PBE run on H–Si–O–Si(NH)–H surface dimer (strain ε = −1%) finished: ΔE(strain + steric) = 1.11 eV per dimer
r2SCAN+rVV10 run on tetragonal ThBi2 (P4/nmm) finished: ΔEf = -0.69 eV per atom
r2SCAN+rVV10 run on monoclinic NbReO6 (C2) finished: net magnetic moment μ = 0.00 μ_B/atom
r2SCAN+rVV10 run on BSe (R3m) finished: interlayer sliding barrier = 1.00 meV/Å², barrier height for layer gliding (at the higher-barrier gap where there are two) = 1.00 meV/Å²